Computed values

When the reaction O-H* + AlMe3 → O-AlMe2* + CH4 (AlMe3 = trimethylaluminium) at a full inhibitor layer of acetic acid (bound by AcOH + OH* → C2H3O2* + H2O; 5.4 per nm²) on OH-terminated amorphous Al2O3 (7.2 OH nm⁻²) (1.11 nm² periodic slab, gas held at 10 Pa) is calculated with transition-state theory on rev-vdW-DF2//r²SCAN+rVV10 (remark: not checked against measurements; from a constrained structure, not a true saddle; one patch of a glass that a learned potential made; the reference layer relaxed to a lower form; the slab has a lower form; with estimated vibrations), the log10(net TOF / s⁻¹) at 150 °C, without competing reactions is -4.9, the log10(net TOF / s⁻¹) at 250 °C, without competing reactions is -4.3 and the log10(net TOF / s⁻¹) at 350 °C, without competing reactions is -3.8.

When a Sn substitutional on Hf (Sn_Hf) in m-hafnium oxide (total magnetic moment 1 μB for q = +1 and 0 μB for q = 0) is calculated with HSE06 (remark: the host also self-traps holes; such energies were too low in their lab check), the vertical optical ionization energy, hole to the valence band, initial charge state +1 is 1.39 eV.

When an ordered monolayer of the phosphonic acid C12H27O3P (R-PO(OH)2 → RPO3H* + ½ H2, R = dodecyl) on bare (111)-oriented iridium surface is calculated with optB88-vdW on rev-vdW-DF2 geometries (remark: not checked against measurements; a thicker slab probably binds a little more strongly; a small difference, which magnifies errors), the differential reaction energy per molecule from 3.93 to 4.49 molecules/nm² (negative = favorable) is -2.0 eV and the differential reaction energy per molecule from 4.49 to 5.24 molecules/nm² (negative = favorable) is -2.2 eV.

When a Zn atom (with a share of the trapped electrons; neighbours O at 1.96, 1.98 and 2.12 Å; nearest metal In at 2.58 Å; 1.74 Å from the defect) at an O vacancy (charge 0; the missing O was bonded to 1 In, 1 Ga and 1 Zn; nearest metals In at 1.5 Å, Zn at 1.7 Å, Ga at 2.7 Å, Zn at 2.9 Å and Zn at 3.5 Å) in low-density amorphous InGaZnO4 (4.75 g/cm³) is calculated with HSE06 on r²SCAN geometries (remark: such values missed their lab check; a learned potential made the glass; includes a lasting rearrangement of the glass), the ⁶⁷Zn NQCC (C_Q) is 16.9 MHz and the η (EFG) is 0.71.

When the reaction O-H* + Ru(dmpd)2 → O-Ru(dmpd)* + Hdmpd (Ru(dmpd)2 = bis(2,4-dimethylpentadienyl)ruthenium) at a full inhibitor layer of bis(dimethylamino)dimethylsilane (bound by SiMe2(NMe2)2 + H* → SiC4H12N* + C2H7N; 2.1 per nm²), less one molecule per cell, on OH-terminated amorphous SiO2 (4.1 OH nm⁻²) (1.45 nm² periodic slab, gas held at 10 Pa) is calculated with transition-state theory on ωB97M-V//r²SCAN+rVV10 (remark: not checked against measurements; one patch of a glass that a learned potential made; the reference layer relaxed to a lower form; the slab has a lower form; with estimated vibrations), the log10(net TOF / s⁻¹) at 150 °C, without competing reactions is -7.4, the log10(net TOF / s⁻¹) at 250 °C, without competing reactions is -6.2 and the log10(net TOF / s⁻¹) at 350 °C, without competing reactions is -5.4.

We ran r2SCAN on the Σ77 (8-23)[11-2] symmetric tilt grain boundary in diamond-cubic Si (remark: not checked against measurements) and found that its work of separation of the interface is 2.30 J/m².

We ran transition-state theory on r²SCAN+rVV10 on the reaction HfCp(NMe2)3 → C11H22HfN3* + H* (by C-H scission; HfCp(NMe2)3 = (cyclopentadienyl)tris(dimethylamido)hafnium) at a full inhibitor layer of methanethiol (bound by MeSH → CH3S* + ½ H2; 6.3 per nm²) on Ru (0001), bare (1.57 nm² periodic slab, gas held at 10 Pa) (remark: not checked against measurements; a product has no bond to the surface, and might desorb; an unconfirmed saddle; the inhibitors move aside, over an unknown barrier; with estimated vibrations) and found that its common logarithm of the rate coefficient for the reverse process (per second) at 250 °C is 10.2.

When the gas-phase reaction Co(iPrCp)2 → Co(iPrCp) + iPrCp is calculated with a collision-limit estimate on PBE0-D3(BJ) (remark: not checked against measurements; a ground state's spin is unsure), the log10(k∞,max/s⁻¹) at 200 °C is -16.9, the log10(k∞,max/s⁻¹) at 300 °C is -10.1 and the log10(k∞,max/s⁻¹) at 400 °C is -5.4.